Simulation summary

Within HISS, interstitial N atom in the vicinity of the SiO$_{2}$/Si$_{3}$N$_{4}$ interface (1.1 Å past interface 2 into the amorphous SiO$_{2}$, for q = +1 bound to 1 N + 1 Si, for q = -3 bound to 3 Si) (remark: one site in one model; a metastable level in HSE06; its depth differs with its charge; the same calculation in HSE06 missed its lab check) is found to have a (+1/0) charge transition level above the VBM of amorphous Si$_{3}$N$_{4}$ of 1.14 eV.